DFT results

zinc orthotellurate (R3, no. 146) by r2SCAN => average longitudinal optical (LO) phonon energy 59 meV
Cu3TaTe4 (P-43m) by r2SCAN+rVV10 and r2SCAN => average longitudinal optical (LO) phonon energy 18 meV
zinc-blende gallium phosphide (F-43m, no. 216) by r2SCAN => average longitudinal optical (LO) phonon energy 49 meV
Zn2MgO3 (Cc, no. 9) by r2SCAN => average longitudinal optical (LO) phonon energy 74 meV